DFT results

Within the RPA on the bulk modulus (on r²SCAN's orbitals), RbInBr2 (space group R-3m) is found to have a bulk modulus by the RPA of 18 GPa.